Computed values

Task: estimate the r2SCAN result for the (10-10) surface of Nb2CoNi3 (space group P63/mmc) (12.3 Å film) (remark: doubtful).
Answer: specific surface energy 2.47 J m⁻²

Q: What does HSE06 give for EuAu2Ge2(100) surface (space group I4/mmm) (t_film = 4.4 Å) (remark: doubtful: it includes the strain energy of another functional's geometry)?
A: The specific surface energy is 0.82 J m⁻².

Task: estimate the LDA result for the (010) surface of lithium orthoniobate (Li3NbO4) (space group Pmn21) (t_film = 11.2 Å) (remark: doubtful: it includes the strain energy of another functional's geometry).
Answer: specific surface energy 0.63 J m⁻²

Q: What does r2SCAN give for the (101) surface of CaBi2F8 (space group I4/mmm) (10.0 Å film)?
A: The specific surface energy is 0.32 J m⁻².

Task: estimate the r2SCAN result for the (100) surface of Pd4Ge (space group Cmmm) (8.0 Å film).
Answer: specific surface energy 1.36 J m⁻²

Task: estimate the PET-MAD-S 1.6 (machine-learned potential) result for Pd8AuIn2(001) surface (space group C2/m) (t_film = 6.0 Å).
Answer: specific surface energy 1.50 J m⁻²

Q: What does HSE06 give for Sn2HgBi2(001) surface (space group P-1) (t_film = 11.5 Å) (remark: doubtful: it includes the strain energy of another functional's geometry)?
A: The specific surface energy is 0.39 J m⁻².

Q: What does BEEF-vdW give for the (110) surface of cadmium(II) fluoride (CdF2) (space group P42/mnm) (t_film = 18.1 Å) (remark: doubtful: it includes the strain energy of another functional's geometry)?
A: The specific surface energy is 0.46 J m⁻².

Q: What does MACE-MPA-0 (machine-learned potential) give for Ge2Te2S(100) surface (space group Cmc21) (t_film = 3.8 Å)?
A: The specific surface energy is 0.17 J m⁻².

Q: What does rVV10 give for the (100) surface of RuCo4Ni2 (space group I4mm) (6.3 Å film) (remark: doubtful: it includes the strain energy of another functional's geometry)?
A: The specific surface energy is 2.56 J m⁻².

Q: What does SevenNet-l3i5 (machine-learned potential) give for Hf3Mn2Fe(110) surface (space group P4/mmm) (t_film = 8.8 Å)?
A: The specific surface energy is 1.67 J m⁻².

Q: What does LDA give for LiTlSe2(110) surface (space group I-42d) (t_film = 4.2 Å) (remark: doubtful: it includes the strain energy of another functional's geometry)?
A: The specific surface energy is 0.40 J m⁻².